First-principles data

Crystal, Symmetry, Case, Functional, Remark, Result
amorphous In-Ga-Zn oxide (In:Ga:Zn = 1:4:1), -, "Ga atom (bonded to 4 O; 3.56 Å from the defect) at an O vacancy (charge +2; the missing O was bonded to 3 Ga; nearest metals Ga at 2.4 Å, Ga at 2.8 Å, Ga at 2.9 Å, Ga at 3.2 Å and Ga at 3.3 Å)", LAK on r²SCAN geometries, "such values missed their lab check; a learned potential made the glass; includes a lasting rearrangement of the glass; the sign means little, as η is near 1", C_Q (e²qQ/h) of ⁷¹Ga 19.9 MHz
monoclinic HfO2, P21/c, "Nb on Hf's site next to interstitial H, charge +1, spin 1/2, about C1 symmetry, nucleus: O with 1 Nb at 2.15 Å and 3 Hf at 2.16 to 2.24 Å, 2.15 Å from the atom with the most spin", r²SCAN on HSE06 geometries, in a test radical the isotropic part was over 25% off the all-electron value, isotropic hyperfine parameter a for ¹⁷O -3.34 MHz; ¹⁷O anisotropic HFCC A_aniso (A∥ = A_iso + 2A_aniso) -3.09 MHz
RuAl, "Pm-3m, no. 221", "vacancy-assisted La migration, substitutional on the Al site, paired with an Al vacancy, chemical potentials limited by the elemental phases or spontaneous vacancy formation, competing compounds neglected", PBEsol on r²SCAN geometries, the same calculation in r2SCAN missed its lab check; a structure wasn't relaxed in its final electronic state; an upper bound; the vacancy wasn't relaxed in its final electronic state; diffusion in real samples may be far faster, "Ea for diffusion, equilibrium cv, Ru-rich 5.38 eV; Ea for diffusion, equilibrium cv, Al-rich 6.63 eV"
SiO2(101) (α-cristobalite) with 4.9 F nm⁻², -, "ligand transfer F* + B(OCH3)3 → OCH3* + BF(OCH3)2, which hands OCH3 to a top Si atom (originally bonded to 3 O and 1 F), 1.63 nm² slab cell", r²SCAN+rVV10, this method missed its lab check on barriers, "intrinsic barrier from the adsorbed state 0.77 eV; transition state energy with respect to the separated reactants 0.35 eV; reverse barrier from the adsorbed products 0.68 eV; effective activation energy Ea,eff (largest uphill climb from any state to a later one, desorption included) 0.77 eV"
gas-phase abstraction Rh(MeCp)(chd) + NH2 → Rh(cyclo[CH2CHCHCHCHCH])(MeCp) + NH3, -, "chd: 1,3-cyclohexadiene", ωB97X-D3(BJ), -, Hirshfeld stockholder charge on the first product's rhodium atom 0.30 e; r(N–H) for the bond formed in the second product 1.01 angstrom; Mayer bond order (MBO) of the newly formed N–H bond in the second product 1.00; N Hirshfeld charge (product 2) -0.33 e
TiAlN2, "I41/amd, no. 141", "Cl_i diffusion, in its equilibrium configuration Cl kicks out a host N atom and occupies its site", r2SCAN, "not checked against measurements; the small cell strains the interstitial, raising its energy; the small cell strains the saddle, raising its energy; a lower path may have been missed; by separate channels that join only at a higher energy", diffusion barrier in the (001) plane without zero-point correction 3.60 eV; migration energy Em within the (001) plane including zero-point energy 3.59 eV
otherwise H-passivated Si(001)-(2×1) surface, -, "band of the antisymmetric deformation of GeH3 bonded to Si (mixed with the antisymmetric deformation of GeH3 bonded to Sn; 2 modes per cell) at the reacting site after the step Ge2H6(g) → GeH3* + GeH3* (at the two atoms of one dimer (bare Si and bare Sn)), 2.4 nm² per periodic cell", r²SCAN+rVV10, the product may have lower forms, harmonic band position averaged over modes with intensities as weights 876 1/cm; harmonic frequency ω of the deuterated analog (D for H) 622 1/cm
zinc blende ZnO with Na on 8.33% of the cation sites and compensating vacancies on 4.17% of the O sites, -, "stress-free, one quasi-random Zn44Na4O46 cell", r²SCAN+rVV10, -, effective coordination number around Zn 3.9; mean bond length of zinc atoms 1.959 angstrom; effective coordination number around Na 3.2; mean bond length of sodium atoms 2.208 angstrom; effective coordination number around O 3.9; mean bond length of oxygen atoms 1.967 angstrom
an extra Bi atom in amorphous Ti37Al27C36, -, "relaxed from the largest voids, mean over sites", PBEsol on r²SCAN geometries, the same calculation in r2SCAN missed its lab check; a learned potential made the glass; other atoms move most in some hops; single hops understate the barrier to diffusion, min Em (single hop) 1.30 eV
InGaZnO4, "P2/m, no. 10", "Si–vacancy complex (Si_Ga–V_In), ordered cation arrangement, at the In site with 6 O nearest neighbours, mean distance 2.19 Å, net magnetization 2 μB in charge state 0 and 1 μB in charge state -1", HISS + one-dimensional multiphonon theory with HSE06 coupling, "one charge is never the lowest (negative U); the same atoms are lower as another defect; from an extrapolated curve; such values missed their lab check badly, and real capture can be far faster", direct MPE electron capture cross section at room temperature (initial charge 0) 3.6e-18 cm²
"otherwise clean GaN(10-10), strained by −1.5% in its plane", -, "reaction NH3(g) + CH3* → NH2* + CH4(g) (exchange with a surface group; the molecule's H atom bonds to the surface group's C atom, and the rest of the molecule stays on the surface) at a surface Ga atom, a neighbouring N bears H, 1.28 nm² cell", ωB97M-V//r²SCAN+rVV10, not checked against measurements, "energy of adsorption before reaction, with negative values for bound states -1.70 eV; energy change on going from the separated reactants to the separated products -0.43 eV; ΔE_rxn from the separated reactants to the adsorbed products, prior to desorption -0.77 eV; desorption energy E_des (gaseous product) 0.33 eV"
adsorbed CHC(O)CCHO on Ir(100), -, -, rev-vdW-DF2, -, shortest C–Ir bond length between adsorbate and surface 2.02 angstrom; shortest O–Ir bond length between adsorbate and surface 2.12 angstrom; length of the C–H bond in the adsorbed state 1.10 angstrom; longest C-C bond length in the adsorbate 1.51 angstrom; largest C-O bond length inside the adsorbate 1.36 angstrom